{"compound": "SnPb₃S₄", "space_group": "Pm-3m", "method": "SevenNet-0 (machine-learned potential)", "remark": "doubtful: the cell and its end members may not have kept one structure", "mixing energy relative to PbS and SnS in the Fm-3m structure [meV per atom]": 2.670}